First-principles data

- Pt2Ru2La5 (space group Cmce): r2SCAN meta-GGA electron occupation of the 5d subshell per platinum atom 9.0, platinum 5d band centre (filled states only, Fermi level at zero) -3.24 eV
- Au2PtMg8 (space group C2/m): r2SCAN meta-GGA electron occupation of the 5d subshell per platinum atom 9.5, platinum 5d band centre (filled states only, Fermi level at zero) -3.41 eV, electron occupation of the 5d subshell per gold atom 9.8, gold 5d band centre (filled states only, Fermi level at zero) -5.26 eV
- MnCr2B2 (space group P4/mbm): r2SCAN meta-GGA electron occupation of the 3d subshell per chromium atom 5.2, chromium 3d band centre (filled states only, Fermi level at zero) -2.67 eV, electron occupation of the 3d subshell per manganese atom 5.6, manganese 3d band centre (filled states only, Fermi level at zero) -2.82 eV, electron occupation of the 2p subshell per boron atom 2.6, boron 2p band centre (filled states only, Fermi level at zero) -4.67 eV
- C13H8ClCuN5O (space group P21/m): r²SCAN+rVV10 electron occupation of the 3d subshell per copper atom 9.3, centroid of the occupied Cu 3d PDOS (E_VBM = 0) -2.28 eV, electron occupation of the 2p subshell per carbon atom 2.6, centroid of the occupied C 2p PDOS (E_VBM = 0) -5.37 eV, electron occupation of the 2p subshell per oxygen atom 4.7, centroid of the occupied O 2p PDOS (E_VBM = 0) -2.46 eV
- ZnPtMnCr (space group F-43m): r2SCAN meta-GGA electron occupation of the 3d subshell per zinc atom 10, zinc 3d band centre (filled states only, Fermi level at zero) -7.60 eV
- Al3Cu8Y3 (space group Immm): r2SCAN meta-GGA electron occupation of the 4d subshell per yttrium atom 2.2, yttrium 4d band centre (filled states only, Fermi level at zero) -2.41 eV, electron occupation of the 3d subshell per copper atom 9.7, copper 3d band centre (filled states only, Fermi level at zero) -3.25 eV, electron occupation of the 3p subshell per aluminum atom 2.6, aluminum 3p band centre (filled states only, Fermi level at zero) -3.27 eV
- Co3Mn5 (space group Cmmm): r2SCAN meta-GGA electron occupation of the 3d subshell per manganese atom 5.7, manganese 3d band centre (filled states only, Fermi level at zero) -2.76 eV, electron occupation of the 3d subshell per cobalt atom 7.9, cobalt 3d band centre (filled states only, Fermi level at zero) -1.98 eV
- In3Rh2Ca2 (space group C2/m): r2SCAN meta-GGA electron occupation of the 4d subshell per rhodium atom 8.7, rhodium 4d band centre (filled states only, Fermi level at zero) -2.01 eV, electron occupation of the 5s subshell per indium atom 1.2, indium 5s band centre (filled states only, Fermi level at zero) -5.80 eV, electron occupation of the 5p subshell per indium atom 2.3, indium 5p band centre (filled states only, Fermi level at zero) -2.69 eV
- UCe2Na3Se6 (space group C2/m): r²SCAN+rVV10 electron occupation of the 5d subshell per cerium atom 1.8, electron occupation of the 4f subshell per cerium atom 1.2, centroid of the occupied Ce 4f PDOS (E_VBM = 0) -0.48 eV, electron occupation of the 6d subshell per uranium atom 2.0, electron occupation of the 5f subshell per uranium atom 3.1, centroid of the occupied U 5f PDOS (E_VBM = 0) -0.25 eV
- Sn2AuNi (space group Pmmn): r2SCAN meta-GGA electron occupation of the 3d subshell per nickel atom 9.0, nickel 3d band centre (filled states only, Fermi level at zero) -1.97 eV, electron occupation of the 5d subshell per gold atom 9.6, gold 5d band centre (filled states only, Fermi level at zero) -4.74 eV, electron occupation of the 5s subshell per tin atom 1.6, tin 5s band centre (filled states only, Fermi level at zero) -7.39 eV
- RuNbLa (space group P4/nmm): r2SCAN meta-GGA electron occupation of the 4d subshell per ruthenium atom 7.3, ruthenium 4d band centre (filled states only, Fermi level at zero) -2.55 eV
- CdTlRbI4 (space group P21/m): r²SCAN+rVV10 electron occupation of the 4p subshell per rubidium atom 6.0, centroid of the occupied Rb 4p PDOS (E_VBM = 0) -9.91 eV, electron occupation of the 6s subshell per thallium atom 2.0, centroid of the occupied Tl 6s PDOS (E_VBM = 0) -3.88 eV, electron occupation of the 6p subshell per thallium atom 0.9, electron occupation of the 4d subshell per cadmium atom 10